DFT results

formula, space group, case, functional, remark, substitution energy E_sub [eV]
Sc2Rh5CuB2, "P4/mbm, tetragonal", "Fe-on-Cu substitution, substituted fraction x = 1/4", PET-OMat-S (machine-learned potential), -, 0.11
KAuBr6, "P-1, triclinic", "Ba-on-K substitution, substituted fraction x = 1/4", PBEsol, -, -2.35
BaMgAgGe2, I-4m2, "Zn substituting for Ge, 1 in 18", MACE-MPA-0 (machine-learned potential), -, 0.61
Mg2SeI2, -, "Te-on-Se substitution in a sheet, substituted fraction x = 1/7", WC, doubtful: it includes the strain energy of another functional's geometry, 0.98
Au5Sn, "R32, rhombohedral", "Ni-on-Sn substitution, substituted fraction x = 1/4", HSE06, doubtful: it includes the strain energy of another functional's geometry, 1.13
TaCo2, "Fd-3m, cubic", "Li-on-Ta substitution, substituted fraction x = 1/8", r2SCAN, doubtful: it includes the strain energy of another functional's geometry, 0.80
Sr2LaTaO6, "P21/c, monoclinic", "Sc-on-La substitution, substituted fraction x = 1/4", r2SCAN+D3(BJ), -, -0.73
RuRh2NiAl4, "Amm2, orthorhombic", "Li-on-Ni substitution, substituted fraction x = 1/4", PBEsol, -, 0.92
Y3NiAl3, "P-1, triclinic", "Cu-on-Ni substitution, substituted fraction x = 1/4", MACE-MPA-0 (machine-learned potential), -, 0.51
SrCu2Al3, "Cmcm, orthorhombic", "Sn-on-Al substitution (7-fold site), substituted fraction x = 1/12", PBEsol, -, 0.14
Ti2NbAl9, I4/mmm, "Sc substituting for Ti, 1 in 8", HSE06, doubtful: it includes the strain energy of another functional's geometry, 0.38
NiSi (nickel monosilicide), "Pmmn, orthorhombic", "Mn-on-Si substitution, substituted fraction x = 1/16", OFR2, doubtful: it includes the strain energy of another functional's geometry, 0.69
CaZn, "R-3m, rhombohedral", "Li-on-Zn substitution, substituted fraction x = 1/14", HSE06, -, 0.71
Cu2SnTe3, Cm, "Au substituting for Cu, 1 in 10", r2SCAN, -, 0.28
Rh2Zn4GeSi, "P-6m2, hexagonal", "Pt-on-Rh substitution (next to 3 Ge and 8 Zn), substituted fraction x = 1/8", r2SCAN, -, 0.06
MgCd3Zn4O8, "Pm, monoclinic", "Hg-on-Cd substitution (site 3 of 3), substituted fraction x = 1/6", LDA, doubtful: it includes the strain energy of another functional's geometry, 1.52
Sr2MgRh4As3, "C222, orthorhombic", "Ga-on-As substitution (4-fold site), substituted fraction x = 1/9", r2SCAN, -, 0.53
MgBeSi2P4, I-4, "Pb substituting for Si (site 2 of 2), 1 in 10", LDA, doubtful: it includes the strain energy of another functional's geometry, 1.31
Cu2SiS3, "Fdd2, orthorhombic", "Te-on-S substitution (site 3 of 3), substituted fraction x = 1/12", MACE-MPA-0 (machine-learned potential), -, 1.04
La4Sb3Bi, "I4/mmm, tetragonal", "Si-on-Sb substitution (site 2 of 2), substituted fraction x = 1/12", r2SCAN, -, 2.37
BaBi2Al2O7, R32, "Ge substituting for Bi, 1 in 8", HSE06, -, -0.36
LaPdAs, "P63/mmc, hexagonal", "Sb-on-As substitution, substituted fraction x = 1/8", MACE-MPA-0 (machine-learned potential), -, 0.45
Ca2Al2Se5, "P-3m1, trigonal", "In-on-Al substitution, substituted fraction x = 1/8", r2SCAN+D4, doubtful: it includes the strain energy of another functional's geometry, 0.61
TlAuSe, "C2/m, monoclinic", "Bi-on-Se substitution, substituted fraction x = 1/12", optPBE-vdW, doubtful: it includes the strain energy of another functional's geometry, 1.33
Ag5Pb2O6, P-31m, "C substituting for O, 1 in 12", r2SCAN, -, 4.98
delafossite CuAlO2, R-3m, "In substituting for Cu, 1 in 7", PET-OMAD-S (machine-learned potential), -, 0.77
ZnGa2SiAs4, "I-42m, tetragonal", "Ge-on-Ga substitution, substituted fraction x = 1/10", PBEsol, -, 1.35
CrTiHfN3, "Cm, monoclinic", "Mn-on-Ti substitution (site 1 of 2), substituted fraction x = 1/6", r2SCAN, doubtful, 2.33
Ti2NbSn, Fm-3m, "In substituting for Sn, 1 in 8", HSE06, -, 0.72
2H-tantalum disulfide, -, "La-on-Ta substitution, substituted fraction x = 1/8", TM, doubtful: it includes the strain energy of another functional's geometry, 1.33
alpha-molybdenum diboride, "P6/mmm, hexagonal", "Se-on-B substitution, substituted fraction x = 1/16", PBEsol, -, 5.79
NaAlPO4F, "C2/c, monoclinic", "Si-on-P substitution, substituted fraction x = 1/4", PBEsol, -, 1.38